{"formula": "double perovskite OsScCa₂O₆", "case": "(010) facet, 11.2 Å slab", "xc": "hybrid DFT (HSE06)", "remark": "not the ground state", "VBM depth below vacuum [eV]": 5.7}
{"formula": "MoBa₃O₆", "sg": "#12", "case": "(010) facet, 12.1 Å slab", "xc": "r2SCAN+D3(BJ)", "remark": "doubtful: the cells may differ in a second way, such as a distortion that only some of them made, so their differences needn't come from the stated change", "VBM depth below vacuum [eV]": 4.7}